Calculated properties

[r²SCAN+rVV10//rev-vdW-DF2] Cl atom on the mixed Co/Si-terminated CoSi(100) surface bearing 3.4 CO/nm², 1.17 nm² cell (remark: the same calculation in rev-vdW-DF2 missed its lab check on clean surfaces; the slab's lower magnetic state isn't used): ΔE_ads (negative for stable adsorption) = -3.62 eV, shift in adsorption energy vs. the clean surface (positive if weaker) = -0.08 eV
[DFT (r2SCAN)] C diffusion along the Σ9 (111)/(-1-15)[1-10] asymmetric tilt grain boundary in fcc Cu (remark: this method missed its lab check; metastable, as the host can rebuild around the defect): activation energy for diffusion along [1-10] (including any defect formation energy) = 0.41 eV, activation energy for diffusion along [11-2] (including any defect formation energy) = 1.70 eV, minimum activation energy over directions, referenced to bulk diffusion = -0.75 eV, Ea,gb(min) − Ea,bulk + ΔE_seg = -1.42 eV